When ordered Mo0.5W0.5S3 (P4cc, #103) is calculated with TPSS (remark: doubtful: it includes the strain energy of another functional's geometry), the WS3–MoS3 mixing energy (P4/ncc endmembers as reference) is -0.176 meV atom⁻¹.